crystal, symmetry, functional, magnetic moment per atom [μB/atom]
MnCl2F, No. 12, r²SCAN+U, 0.00
(NH4)2CuCl4·2H2O, No. 136, r²SCAN+rVV10, 0.05
YMnNiSi2, I-4m2, r2SCAN, 0.79
Sr8Zn2In, C2/m, r2SCAN, 0.08
Sr5Zn2Sn intermetallic, No. 140, r2SCAN, 0.09
CsBiMnCl6, P312, r²SCAN+U+rVV10, 0.56
Ag2PuS3, Immm, r2SCAN, 0.68
YCu6O8 (yttrium copper oxide), No. 225, r2SCAN, 0.06
Cs2InV2F7 (cesium indium vanadium fluoride), No. 139, r²SCAN+U, 0.00
CaCoF5, Cm, r²SCAN+U, 0.00
Ti4Ni3Zn2 intermetallic, No. 12, r2SCAN, 0.31
CsK2IrO4 (cesium potassium iridium oxide), No. 139, r2SCAN, 0.00
ordered V3Ge0.75Si0.25, No. 47, r2SCAN, 0.15
Cs2AcPu3O12 (cesium actinium plutonium oxide), No. 12, r²SCAN+U, 0.28
La2VPt3Si4 (lanthanum vanadium platinum silicide), No. 115, r2SCAN, 0.00
Rb3AmO4 (rubidium americium oxide), No. 13, r2SCAN, 0.50
Sc8AlC4 (scandium aluminum carbide), No. 87, r2SCAN, 0.14
AgMn3Sn2S8 (silver manganese tin sulfide), No. 160, r2SCAN, 0.00
La5CoGe2, Pnma, r2SCAN, 0.00
Sr2RhIr3As4 (strontium rhodium iridium arsenide), No. 115, r2SCAN, 0.03
LaYCo intermetallic, No. 8, r2SCAN, 0.00
TlCrPa2O8 (thallium chromium protactinium oxide), No. 65, r2SCAN, 0.00
RbPbMgCl6, P-31c, r²SCAN+rVV10, 0.00
KCu6Cl12, R-3, r²SCAN+U+rVV10, 0.26